| crystal | space group | case | functional | result |
|---|---|---|---|---|
| C6H5FN2 | P-1 | at 4 GPa | DSH | theoretical VBM–CBM gap 5.8 eV |
| WLi8Se3O16 | P2, No. 3 | - | PET-OMat-S (machine-learned potential) | V/N 10 Å^3/atom |